DFT results

According to ωB97M-V//ωB97X-D3(BJ), the product-side complex on the gas-phase ligand-exchange pathway from Ir(CH2CHCH2)(CO)3 + BH3 to IrH(CO)3 + BH2CH2CHCH2 (in the singlet electronic state) (remark: not checked against measurements) has a H_rel (298 K, separated reactants as zero) of -97.7 kJ/mol.
According to r²SCAN, an In atom (bonded to 5 O at 2.08 to 2.21 Å) in amorphous In-Zn-O with In:Zn = 2:1 (no defects, quench #1) (remark: such values missed their lab check, which had only other elements; a learned potential made the glass) has a ¹¹⁵In quadrupolar coupling constant C_Q of 279 MHz and an asymmetry parameter of the nuclear quadrupole interaction of 0.83.
According to PBEsol, Ce-doped antipolar orthorhombic Pbca ZrO2 with 6.25% of the cation sites occupied by Ce (on a (001) polar-phase template at +1% epitaxial strain, in its own energetically favored orientation, one Zr30Ce2O64 quasirandom configuration) (remark: not checked against measurements) has a ΔE relative to the polar Pca2_1 film of -8.8 meV per formula unit.
According to harmonic transition-state theory on optB88-vdW//rev-vdW-DF2, *CH3NC + *O → *CH2NC + *OH on Mo(111) (remark: the same calculation in rev-vdW-DF2 missed its lab check on barriers) has a log10 of the forward reaction rate per site in s⁻¹ at unit coverages and 200 °C of -1.0, a log10 of the forward reaction rate per site in s⁻¹ at unit coverages and 300 °C of 1.2, a log10 of the forward reaction rate per site in s⁻¹ at unit coverages and 400 °C of 2.9 and a log10 of the reverse rate constant in s⁻¹ at 300 °C, per site at unit coverages of 6.1.
According to PBEsol, the bcc Mo(110) / Hf-terminated CuAl2-type Hf2Si(110) junction (bottom layer first, 10 lower to 3 upper surface cells, strain at most 1%, close-packed rows parallel) (remark: the same calculation in r2SCAN missed its lab check; an idealized interface; a lower structure may exist) has a W_a for Hf2Si over Mo of 4.54 J/m².
According to r²SCAN, indium on the gallium sublattice at a threading mixed dislocation with b = 1/3⟨11-23⟩ in hexagonal GaN (space group P6_3mc) (b = 1/3⟨11-23⟩, line direction [0001], slip plane (1-100), lowest-energy core found, one defect every 10.4 Å along the line) (remark: this method missed its lab check in Si; may not be converged with the cell's size; the clean core glided as it trapped holes) has a dislocation binding energy for a Fermi level 0.5 eV above the valence band maximum, positive if attractive of 1.13 eV and a dislocation binding energy for a Fermi level 1.99 eV above the valence band maximum, positive if attractive of 1.13 eV.
At the LAK on r2SCAN geometries level, an In atom (bonded to 4 O and 1 H; to 5 O without the defect; 1.79 Å from the defect) at an O vacancy holding one H (charge -1; as H on metal; the missing O was bonded to 2 In and 2 Zn; nearest metals Zn at 1.9 Å, In at 1.9 Å, Zn at 2.3 Å, In at 2.6 Å and Zn at 3.7 Å) in amorphous 2:1:3 indium-gallium-zinc oxide (remark: such values missed their lab check, which had only other elements; a learned potential made the glass; it may ionize in a larger cell; metals trap two of the electrons, and in HSE06 such forms are almost never as stable as charge +1) shows a ¹¹⁵In quadrupolar coupling constant C_Q of -251 MHz.
According to HSE06 on r2SCAN geometries, β-Ga2O3 (C2/m) with In on 4.17% of the Ga sites (1.6×10²¹ cm⁻³) (periodic array of neutral dopants, site beside 6 O, at the undoped r2SCAN lattice, site symmetry m, no spin-orbit coupling) (remark: not checked against measurements) has a no. of free carriers per dopant (host conduction or valence band) of 0.00, a computed undoped host band gap of 4.149 eV and a computed HOMO–LUMO gap of the doped supercell over the sampled k-points of 4.172 eV.
According to CCSD(T)//ωB97X-D3(BJ), the gas-phase dissociation GeH(OMe) → Ge(OMe) + H (remark: not checked against measurements) has a dissociation energy at 0 K of 2.93 eV.
At the harmonic transition-state theory on rev-vdW-DF2 level, the reaction Ru(Cp)* + O* → Ru(cyclo[CCHCHCHCH])* + OH* on Ru(10-15) (remark: this method missed its lab check on barriers; the barrier may be far too high, as the path may not begin at the reactant's lowest pose) shows a log10 of the forward reaction rate per site in s⁻¹ at unit coverages and 200 °C of -2.4, a log10 of the forward reaction rate per site in s⁻¹ at unit coverages and 300 °C of 0.3, a log10 of the forward reaction rate per site in s⁻¹ at unit coverages and 400 °C of 2.2 and a log10 of the reverse rate constant in s⁻¹ at 300 °C, per site at unit coverages of 3.5.
At the HSE06 level, free-standing 2H-WS2 monolayer with Os at the W site (remark: a charge is only barely stable) shows a most stable charge state for E_F at midgap of 0.00 e, a maximum stable charge state of 2 e and a q_min (stable charge states) of 0.00 e.
According to r²SCAN, titanium-doped tetragonal-phase HfO2 (P42/nmc), doping level 6.25% of cation sites (on a (111) polar-phase template at +2% epitaxial strain, in its own energetically favored orientation, one Hf30Ti2O64 quasirandom configuration) (remark: not checked against measurements; the tetragonal cell is distorted, and is tetragonal only on average) has an average high-frequency dielectric constant ε_∞ of 4.78.
At the TASK level, a Si dangling bond (backed by two Si and one O) near the interface of Hf0.5Zr0.5O2/SiO2 on Si(001) (0.5 Å into the Si from interface 4, the lower (001) face of Si against SiO2) (remark: one site in one model; the same calculation in HSE06 failed its lab check) shows a thermodynamic transition level ε(0/-1) relative to the Si valence band maximum of 0.82 eV.
According to scalar-relativistic Hartree-Fock, an isolated pair of neutral Ni and Cs atoms (lowest electronic state found, relative to the separate atoms) (remark: not checked against measurements) has an interaction energy at a separation of 1.3 Å of 43.32 eV, an interaction energy at a separation of 1.4 Å of 29.34 eV, an interaction energy at a separation of 1.5 Å of 20.41 eV, an interaction energy at a separation of 1.6 Å of 14.71 eV, an interaction energy at a separation of 1.8 Å of 8.877 eV and an interaction energy at a separation of 2 Å of 5.606 eV.
At the PBEsol ΔSCF on r2SCAN+rVV10 geometries level, an F atom (bonded to I; F-I 1.89 Å; one of 4 alike) of gaseous iodine pentafluoride (IF5) (isolated gas-phase molecule) shows a F 1s ionization potential (IP, relative to vacuum, aligned to one experimental line) of 692.80 eV and a F 1s BE shift (reference: F attached to H in HF vapor) of -1.51 eV.
At the HSE06 level, the Al self-interstitial in alpha-Al2O3 (space group R-3c) (charge -2, spin 1/2, about C3 symmetry, nucleus: Al with 3 O at 1.89 Å, part of the defect and with the most spin) (remark: the state is in doubt) shows an e²qQ/h of ²⁷Al of -30.9 MHz, a nuclear quadrupole coupling asymmetry η of 0.00, an integrated spin magnetization in the atom's Voronoi volume of 0.326 electrons, a s-projected spin magnetization within the atom's PAW sphere of 0.049 electrons, a net p-electron spin within the atom's projector augmented-wave sphere of 0.115 electrons and an integrated d spin density inside the atomic PAW sphere of 0.024 electrons.